Cd<sub>3</sub>BeTe<sub>4</sub> (P-43m), (210) facet, top layer a half-occupied layer of Cd, then Te, Cd (out of CdBe) and Te, from the bulk band edges by HSE -> electron affinity (EA) 3.2 eV
ScGaO<sub>3</sub> (C2/c), (110) facet, top layer O, then Sc, from the bulk band edges by HSE -> electron affinity (EA) 2.5 eV
Cs2NaAl3F12 (R-3m), (01-12) surface, ending in half a plane of F over F, from the bulk band edges by r²SCAN -> electron affinity (EA) 1.0 eV
KNiPO4·H2O (Pmn21), (010) surface, ending in K over O, from the bulk band edges by r²SCAN+U -> electron affinity (EA) 0.5 eV
Na<sub>3</sub>GaB<sub>4</sub>O<sub>9</sub> (P2<sub>1</sub>/m), (001) facet, top layer GaO, then 2 O, from the bulk band edges by HSE -> electron affinity (EA) 1.3 eV
Sr<sub>2</sub>ZrTiO<sub>6</sub> (I4/m), (001) facet, top layer Sr<sub>2</sub>O<sub>2</sub>, then ZrTiO<sub>4</sub>, from the bulk band edges by r²SCAN -> electron affinity (EA) 0.9 eV
AgGaTeSe (Cc), (11-1) facet, top layer Se, then Ga, from the bulk band edges by r²SCAN+rVV10 -> electron affinity (EA) 4.7 eV
Y<sub>2</sub>Cu(SO<sub>4</sub>)<sub>2</sub>(TeO<sub>3</sub>)<sub>2</sub> (P-1), (011) facet, top layer a half-occupied layer of O, then a half-occupied layer of S<sub>2</sub>O<sub>2</sub>, O, a half-occupied layer of O and Y, from the bulk band edges by HSE -> electron affinity (EA) 5.8 eV